According to DFT (PBE), the (001) surface of B1 niobium monocarbide (thickness t = 4.5 Å) has a mean distance to the nearest neighbour of 2.139 Å, a distance between the film's outermost nuclei of 2.251 Å and a shortest distance between two atoms of 2.139 Å.
At the DFT (r2SCAN) level, the (10-10) surface of NaLaTe2 (space group R-3m) (6.6 Å film) shows a mean distance to the nearest neighbour of 3.058 Å, a distance between the film's outermost nuclei of 6.301 Å and a shortest distance between two atoms of 2.995 Å.
At the DFT (PBEsol) level, the (010) surface of orthorhombic ZrSiN2F2 (space group Fdd2) (thickness t = 9.8 Å) shows a mean distance to the nearest neighbour of 1.747 Å, a distance between the film's outermost nuclei of 10.01 Å and a shortest distance between two atoms of 1.633 Å.
According to rev-vdW-DF2, a nanosheet of monoclinic BaPbSn2F8 (space group C2/m) (1-layer-thick film) has a mean distance to the nearest neighbour of 2.233 Å, a height between the outermost atoms of 6.466 Å, a lattice constant a of 4.360 Å and a lattice constant b of 7.599 Å.
At the DFT (r2SCAN) level, the (101) surface of C16 Zr2Ni (space group I4/mcm) (thickness t = 6.0 Å) shows a mean distance to the nearest neighbour of 2.595 Å, a distance between the film's outermost nuclei of 4.563 Å and a shortest distance between two atoms of 2.552 Å.
According to DFT (PBEsol), the (001) surface of ZnP2 (space group P41212) (9.2 Å film) has a mean distance to the nearest neighbour of 2.220 Å, a distance between the film's outermost nuclei of 7.387 Å and a shortest distance between two atoms of 2.171 Å.
According to PBE+D3(BJ), a nanosheet of 2H β-gallium(II) selenide (layer count 4) has a mean distance to the nearest neighbour of 2.467 Å, a height between the outermost atoms of 28.78 Å and a mean spacing of the layers of 7.982 Å.
At the DFT (PBEsol) level, the (100) surface of BaSrZr2O6 (space group I-42m) (11.6 Å film) shows a mean distance to the nearest neighbour of 2.137 Å, a distance between the film's outermost nuclei of 10.68 Å and a shortest distance between two atoms of 1.922 Å.